First-principles data

PbSn3Te2Se2 (space group Cmmm) / PET-OMAD-S (machine-learned potential) (remark: doubtful: the cell and its end members may not have kept one structure) / energy of mixing from PbSn3Te4 and PbSn3Se4 in the Cmmm structure 37.81 meV/atom